Calculated properties

Cr$_{2}$Si$_{9}$C$_{9}$P$_{4}$ [R3m, No. 160] / DFT-HSE06 / calculated band gap: 0.50 eV
kesterite Ag2ZnGeS4 [I-4] / DFT-r2SCAN / calculated band gap: 1.45 eV; vs measured: Ag2ZnGeS4 (phase not stated): band gap 2.5 eV (powder)